Simulation summary

WN2 [P-6m2], -1.2% biaxial strain in the (10-10) plane by DFT (PBEsol) => energy relative to the unstrained cell 7.771 meV/atom, mean in-plane stress, positive in tension -11.20 GPa
CdZn4Se5 [R3m], -2.25% biaxial strain in the (0001) plane, other dimensions held by vdW-DF2 => energy relative to the unstrained cell 10.24 meV/atom, mean in-plane stress, positive in tension -2.720 GPa
rhombohedral Sc2CS [R3m, No. 160], -1% equibiaxial strain in (0001) by vdW-DF => energy relative to the unstrained cell 2.855 meV/atom, mean in-plane stress, positive in tension -2.908 GPa
monoclinic Cs2PbBr4 [C2/m, No. 12], +1% equibiaxial strain in (010) by r2SCAN+rVV10 => energy relative to the unstrained cell 0.700 meV/atom, mean in-plane stress, positive in tension 0.290 GPa
hexagonal Hf2S (dihafnium sulfide) [P6_3/mmc, No. 194], (10-10) plane strained biaxially by +2.4%, remaining dimensions unchanged by MACE-MPA-0 (machine-learned potential) => energy relative to the unstrained cell 21.82 meV/atom, mean in-plane stress, positive in tension 7.205 GPa
rhombohedral Sn2Ge2SSe3 [R3m, No. 160], uniaxial [11-20] strain of +1.5% by r2SCAN+rVV10 => energy relative to the unstrained cell 0.962 meV/atom, uniaxial stress, positive in tension 0.868 GPa
rhombohedral MgCN2 (magnesium cyanamide) [R-3m, No. 166], -1% equibiaxial strain in (0001) by DFT-LDA => energy relative to the unstrained cell 1.277 meV/atom, mean in-plane stress, positive in tension -1.963 GPa
chalcostibite CuSbS2 [Pnma], -0.5% uniaxial strain along [001] by DFT (r2SCAN) => energy relative to the unstrained cell 0.087 meV/atom, uniaxial stress, positive in tension -0.267 GPa